1. CoRh2Al4 (P4/mmm, tetragonal): DFT (r2SCAN) plasma frequency 4.70 eV, rms Fermi velocity 5.63 ×10⁵ m/s, resistivity times mean free path 13.4 ×10⁻¹⁶ Ω m², lowest plasma frequency 3.76 eV, highest plasma frequency 5.11 eV, resistivity times mean free path along best axis 11.8 ×10⁻¹⁶ Ω m²